Calculated properties

Q: What does DFT (r2SCAN) give for rhombohedral YPd3Al9 (R32, no. 155)?
A: The average partial charge on palladium by Bader partitioning is -4.07 e.

Task: estimate the r2SCAN+rVV10 result for trigonal Ag2NpBr6 (P-31m, no. 162).
Answer: average partial charge on silver by Bader partitioning 0.52 e, average partial charge on neptunium by Bader partitioning 2.13 e and average partial charge on bromine by Bader partitioning -0.53 e

Q: What does DFT (r2SCAN) give for UNpIr6 (P4/mmm)?
A: The average partial charge on uranium by Bader partitioning is 1.63 e, the average partial charge on neptunium by Bader partitioning is 1.54 e and the average partial charge on iridium by Bader partitioning is -0.53 e.

Task: estimate the DFT (r2SCAN) result for orthorhombic Ca3Co2Ga9 (Immm, no. 71).
Answer: average partial charge on calcium by Bader partitioning 1.33 e, average partial charge on cobalt by Bader partitioning -0.25 e and average partial charge on gallium by Bader partitioning -0.39 e

Q: What does DFT (r2SCAN) give for orthorhombic Ca2LaPd (Cmcm, no. 63)?
A: The average partial charge on lanthanum by Bader partitioning is 0.14 e.

Q: What does DFT (r2SCAN) give for tetragonal Y2ScAl (P4mm, no. 99)?
A: The average partial charge on yttrium by Bader partitioning is 0.63 e, the average partial charge on scandium by Bader partitioning is 0.74 e and the average partial charge on aluminum by Bader partitioning is -1.75 e.

Q: What does DFT (r2SCAN) give for cubic CeAgCd2 (Fm-3m, no. 225)?
A: The average partial charge on cerium by Bader partitioning is 1.30 e, the average partial charge on silver by Bader partitioning is -0.54 e and the average partial charge on cadmium by Bader partitioning is -0.38 e.

Task: estimate the r2SCAN+rVV10 result for monoclinic Rb3Sr2NpTe6 (C2/m, no. 12).
Answer: average partial charge on rubidium by Bader partitioning 0.78 e, average partial charge on strontium by Bader partitioning 1.47 e, average partial charge on neptunium by Bader partitioning 1.70 e and average partial charge on tellurium by Bader partitioning -1.17 e

Task: estimate the r2SCAN+U result for Ni3Mn2V(PO4)6 (P1).
Answer: average partial charge on nickel by Bader partitioning 1.51 e, average partial charge on manganese by Bader partitioning 1.92 e, average partial charge on vanadium by Bader partitioning 2.43 e, average partial charge on phosphorus by Bader partitioning 3.88 e and average partial charge on oxygen by Bader partitioning -1.42 e

Task: estimate the r2SCAN+rVV10 result for C11H7NO2 (P-1).
Answer: average partial charge on hydrogen by Bader partitioning 0.10 e

Q: What does r2SCAN+rVV10 give for monoclinic C24H14N2 (P21, no. 4)?
A: The average partial charge on hydrogen by Bader partitioning is 0.06 e.

Task: estimate the r2SCAN+rVV10 result for triclinic C16H28CoN2O8 (P-1, no. 2).
Answer: average partial charge on nitrogen by Bader partitioning -1.08 e, average partial charge on hydrogen by Bader partitioning 0.05 e, average partial charge on cobalt by Bader partitioning 1.33 e, average partial charge on carbon by Bader partitioning 0.56 e and average partial charge on oxygen by Bader partitioning -1.20 e

Q: What does r2SCAN+rVV10 give for triclinic C19H14Cl2O2 (P-1, no. 2)?
A: The average partial charge on carbon by Bader partitioning is 0.10 e and the average partial charge on hydrogen by Bader partitioning is 0.07 e.

Task: estimate the r2SCAN+rVV10 result for monoclinic Cs3AcNp2Te6 (C2/m, no. 12).
Answer: average partial charge on cesium by Bader partitioning 0.76 e, average partial charge on actinium by Bader partitioning 1.91 e, average partial charge on neptunium by Bader partitioning 1.70 e and average partial charge on tellurium by Bader partitioning -1.26 e

Task: estimate the DFT (r2SCAN) result for monoclinic LaCu2F8 (C2, no. 5).
Answer: average partial charge on lanthanum by Bader partitioning 2.42 e, average partial charge on copper by Bader partitioning 1.62 e and average partial charge on fluorine by Bader partitioning -0.71 e

Task: estimate the DFT (r2SCAN) result for monoclinic Sr3IrAg (C2/m, no. 12).
Answer: average partial charge on strontium by Bader partitioning 1.09 e, average partial charge on iridium by Bader partitioning -1.63 e and average partial charge on silver by Bader partitioning -1.65 e